Simulation summary

Calculations on orthorhombic HfZr3Bi2 (Cmmm) with r²SCAN yield a g(E_F) of 0.70 per eV per atom.

Calculations on tetragonal ScRu4B4 (I4_1/acd) with r²SCAN yield a g(E_F) of 0.80 per eV per atom.

Calculations on Td-tantalum iridium tetratelluride with r2SCAN+rVV10 yield a g(E_F) of 0.15 per eV per atom.

Calculations on hexagonal La3Mg3PtAu2 (P-62m) with r²SCAN yield a g(E_F) of 0.82 per eV per atom.

With r²SCAN, we obtain for rhombohedral Hf2FeCo3 (R-3m) a g(E_F) of 0.61 per eV per atom.

Calculations on orthorhombic CuHfZrS4 (Imma) with r²SCAN yield a g(E_F) of 0.38 per eV per atom.

Calculations on BaPtAl2 (R-3m) with r²SCAN yield a g(E_F) of 0.55 per eV per atom.

Calculations on tetragonal ZrNiGa2 (I4mm) with r²SCAN yield a g(E_F) of 0.37 per eV per atom.

Calculations on tetragonal LaCo9Si4 (I4/mcm) with r²SCAN yield a g(E_F) of 0.39 per eV per atom.

Calculations on hexagonal LaScZn4 (P6/mmm) with r²SCAN yield a g(E_F) of 0.61 per eV per atom.

Calculations on FeAgZn (P4/nmm) with r²SCAN yield a g(E_F) of 0.43 per eV per atom.

With r²SCAN, we obtain for tetragonal Nb3Ge2 (P4/mbm) a g(E_F) of 0.61 per eV per atom.

With r²SCAN, we obtain for La3AuGa3Ge2 (P-62m) a g(E_F) of 0.49 per eV per atom.

Calculations on tetragonal Ta4Sb (I4/m) with r²SCAN yield a g(E_F) of 0.64 per eV per atom.

Calculations on tetragonal Ca2CuAu4Si3 (P-4m2) with r²SCAN yield a g(E_F) of 0.30 per eV per atom.

Calculations on tetragonal Zr2Pt9Bi (P4/mmm) with r²SCAN yield a g(E_F) of 0.32 per eV per atom.

Calculations on hexagonal Sc2CoNi3 (P6_3/mmc) with r²SCAN yield a g(E_F) of 0.60 per eV per atom.

Calculations on orthorhombic GdCoGe (Pnma) with r²SCAN yield a g(E_F) of 0.48 per eV per atom.

With r²SCAN, we obtain for Ti3ZnAl2 (P4/mmm) a g(E_F) of 0.49 per eV per atom.

With r²SCAN, we obtain for La2Co2Ni15 (R-3m) a g(E_F) of 0.92 per eV per atom.

Calculations on orthorhombic CaIrGa3Al (Pmma) with r²SCAN yield a g(E_F) of 0.20 per eV per atom.

Calculations on trigonal Au4In3Sn3 (P3m1) with r²SCAN yield a g(E_F) of 0.33 per eV per atom.

With r²SCAN, we obtain for tetragonal MgTi2Co3 (P4/mmm) a g(E_F) of 0.42 per eV per atom.

With r²SCAN, we obtain for hexagonal Ti2Cu3Si (P6_3/mmc) a g(E_F) of 0.42 per eV per atom.

Calculations on monoclinic La2Co2Ga2N (C2/m) with r²SCAN yield a g(E_F) of 0.34 per eV per atom.

Calculations on hexagonal lanthanum disilicide (P6/mmm) with r²SCAN yield a g(E_F) of 0.69 per eV per atom.

With r²SCAN, we obtain for orthorhombic La12Pd5Sn (Immm) a g(E_F) of 0.95 per eV per atom.

Calculations on tetragonal SrCu2Si2 (I4/mmm) with r²SCAN yield a g(E_F) of 0.31 per eV per atom.

With r²SCAN, we obtain for filled skutterudite SmFe4P12 a g(E_F) of 0.37 per eV per atom.

With r²SCAN, we obtain for tetragonal Hf2Ni2Rh4B (I4/mmm) a g(E_F) of 0.54 per eV per atom.

With r²SCAN, we obtain for tetragonal MoMn3Pt12 (P4/mmm) a g(E_F) of 0.74 per eV per atom.

With r²SCAN, we obtain for Ca2Cu3ZnP4 (P-4m2) a g(E_F) of 0.12 per eV per atom.